Computed values

Rb$_3$OI in Pm$\bar{3}$m, Te-for-I substitution, on 1 of 7 sublattice sites
functional: MS0
remark: doubtful: it includes the strain energy of another functional's geometry
substitution energy E$_{sub}$: 0.76 eV

Ni$_3$In$_4$ in C2/m
functional: r2SCAN
shortest nearest-neighbor distance: 2.581 angstrom

Li$_4$HF$_3$ in Pm$\bar{3}$m, O-for-F substitution, on 1 of 12 sublattice sites
functional: B3PW91
remark: doubtful: the run may have ended in a false, metastable or unconverged electronic or spin state
computed largest gap near E$_F$: 7.451 eV
largest single-site spin moment (m$_{max}$): 0.447 μ_B

PtAg$_3$ in Pm$\bar{3}$m, Cd-for-Ag substitution, on 1 of 24 sublattice sites
functional: r2SCAN
substitution energy E$_{sub}$: -0.74 eV

cristobalite-like germanium(IV) selenide in I$\bar{4}$2d, Rh-for-Ge substitution, on 1 of 10 sublattice sites
functional: LDA
remark: doubtful
total spin magnetic moment of the cell: 0.000 μ_B
largest single-site spin moment (m$_{max}$): 0.000 μ_B

CrGaSe$_3$ in Cmc2$_1$
functional: HSE06
computed VBM–CBM gap: 1.13 eV

InGa$_2$AsSb$_2$ in P3m1, Sn-for-Sb substitution (next to 1 Ga and 3 In), on 1 of 8 sublattice sites
functional: revTPSS
electronic DOS in a window of about ±0.4 eV centered on the Fermi energy: 0.118 states/eV per atom

Ti$_8$Pb$_3$SiN$_4$ in R$\bar{3}$m
functional: MACE-MPA-0 (machine-learned potential)
incompressibility: 137 GPa

AuGaSe2 in Pna21, (010) surface, 12.8 Å film
functional: HSE06
IP: 6.17 eV

TaW4S9Te in R3m, neutral W vacancy (site 2 of 4), 45-atom cell, from the pure elements
functional: HSE06
remark: doubtful: it includes the strain energy of another functional's geometry
energy of formation: 6.13 eV

Sc$_2$NiGa in P4/mmm
functional: r²SCAN-L
electronic DOS in a window of about ±0.2 eV centered on the Fermi energy: 0.595 states/eV per atom
mean carrier speed at the Fermi energy: 3.916 10⁵ m/s

Ag$_2$ZnSiS$_2$Te$_2$ in Fmm2
functional: PBEsol
electronic DOS in a window of about ±0.4 eV centered on the Fermi energy: 0.082 states/eV per atom